Computed values

* initially bare Si(111), with adatoms and rest atoms (2×2), after adsorbing 5.2 H per nm², 1.53 nm² cell: RPBE//r2SCAN+rVV10 (remark: a rebuilt layer, which a real surface needn't reach; r2SCAN+rVV10 missed its lab check on level shifts) shift of the vacuum level from the unmodified surface, relative to the potential deep in the slab -0.08 eV
* amorphous In-Ga-Zn-O (In:Ga:Zn = 2:1:2), O atom (bonded to 2 Ga and 1 Zn; 3.78 Å from the defect) at interstitial H (charge -1; as a hydroxyl; nearest metals Zn at 2.4 Å, Ga at 2.5 Å, Ga at 2.6 Å, In at 2.8 Å and Ga at 2.8 Å): HSE06 on r2SCAN geometries (remark: such values missed their lab check; a learned potential made the glass; the structure isn't a minimum in HSE06; it may ionize in a larger cell; metals trap two of the electrons, and in HSE06 such forms are almost never as stable as charge +1; includes a lasting rearrangement of the glass) ¹⁷O C_Q 5.17 MHz
* SiF3⁻ formation by gas-phase elimination of atomic H from SiHF3⁻: ωB97M-V//ωB97X-D3(BJ) (remark: not checked against measurements; the ion is at best metastable) D(0 K) 1.00 eV
* hydrogen interstitial (H_i) in amorphous In-Ga oxide with In:Ga = 1:2, number of atoms: 180, sample index: 5: HSE06 (relaxed in HSE06) (remark: a learned potential made the glass; not checked against measurements; the RPA puts such levels lower in energy) level depth EC − ε(+1/-1) with each charge at its own most stable site (charge -1 limited to the hydride form) -0.63 eV, trap depth below EC of the (+1/-1) level, with the energetically preferred site taken for each charge -0.40 eV
* InGaZnO4 (R3m) with Ta on 25% of the Zn sites (3.1×10²¹ cm⁻³), crystal with Ga and Zn in separate layers, periodic array of neutral dopants, at the undoped r2SCAN lattice, site symmetry m, no spin-orbit coupling: HSE06 on r2SCAN geometries (remark: not checked against measurements; another form is close in energy, and other methods may prefer it; one dopant per cell can't show mixed charge states) n/ND 2
* bond-breaking step HCOOH* → HCOO* + H* on bromine-precovered molybdenum (110), 5.3 Br nm⁻², slab cell with a surface area of 1.12 nm²: harmonic transition-state theory on RPBE//rev-vdW-DF2 (remark: the layer rearranges into a higher form than its reference, and a lower one may exist; any barrier to entering the layer is left out) log₁₀ of the reaction probability per gas-surface collision at 300 °C, without blocking by the layer -6.7
* wurtzite zinc(II) oxide, N–vacancy complex (N_O–V_O), charge +2, spin 1/2, about Cs symmetry, nucleus: O with 4 Zn at 1.96 to 2.00 Å, 3.17 Å from the atom with the most spin, mean of 2 alike: HSE06 Fermi contact hyperfine coupling a_iso of ¹⁷O -12.0 MHz, ¹⁷O anisotropic HFCC A_aniso (A∥ = A_iso + 2A_aniso) -8.38 MHz, quadrupolar coupling constant χ of oxygen-17 -0.87 MHz, electric field gradient asymmetry parameter 0.14, net spin within the atom's Voronoi cell 0.048 electrons, local s-channel spin population (PAW-sphere projection) 0.002 electrons
* gas-phase ligand exchange Ni(CH2CHCH2)Cp + AlCl3 → Ni(CH2CHCH2)Cl + AlCpCl2: ωB97M-V//ωB97X-D3(BJ) transmission coefficient κ (Eckart tunneling, highest TS, 100 °C) 1, transmission coefficient κ (Eckart tunneling, highest TS, 200 °C) 1, transmission coefficient κ (Eckart tunneling, highest TS, 300 °C) 1, transmission coefficient κ (Eckart tunneling, highest TS, 400 °C) 1
* an interstitial O2 molecule in amorphous Ga-Zn oxide (Ga:Zn = 1:1), at a site beside a void where it rests at charge 0 as a triplet O2 molecule, with O bonded to no metal, and O bonded to Zn at 2.39 Å, Fermi level at the conduction band minimum, against O2 gas: r2SCAN (remark: a learned potential made the glass; not checked against measurements, and a related check on crystals missed; without dispersion; one site in one model) E^f (q = 0) 0.31 eV, E^f (q = -1) -0.60 eV, E^f (q = -2) -0.85 eV
* shorted metal-ferroelectric-metal structure of Pca2_1 HfO2(001) with C-terminated TaC(111) as top and bottom electrodes, 8 cation planes thick, rock-salt TaC strained to fit the film, single domain, polarization counted from cubic fluorite: r2SCAN+rVV10 (remark: this method missed its lab check; an electrode reconstructed; an interface reacted; includes any change in the interface's bonding) electron barrier change ΔΦn upon polarization switching (away from the electrode minus toward it) -0.44 eV, thick-film-scaled change in the interfacial barrier EC − EF on ferroelectric switching (P away from minus toward the electrode) -0.37 eV, effective screening length λ_eff -0.030 Å
* BaGe2Mg2 (I4/mmm, tetragonal), r2SCAN-relaxed structure: r2SCAN + Boltzmann transport with a constant relaxation time (remark: this method missed its lab check on Hall coefficients for a constant mean free path; the mean Hall coefficient's sign depends on the scattering that is assumed) normal Hall coefficient at 295 K (low field along a, negative for n-type conduction) 11.5 ×10⁻¹⁰ m³/C, low-field ordinary Hall coefficient RH at 295 K for B ∥ c 12.1 ×10⁻¹⁰ m³/C, ordinary RH at 295 K (low-field limit, directional average, negative if electron-like) 11.7 ×10⁻¹⁰ m³/C
* non-polar Pbcn phase of Hf0.5Zr0.5O2 with 3.12% of the cations replaced by Gd and 3.12% by Ta, stress-free, Hf15Zr15GdTaO64 SQS supercell, one configuration: r2SCAN+rVV10 average volume per cation 36.72 Å3